Simulation summary

Compound, Symmetry, Method, Shear modulus μ [GPa], Young's modulus of elasticity [GPa]
LaMnFeSi2, No. 119, r²SCAN, 72, 172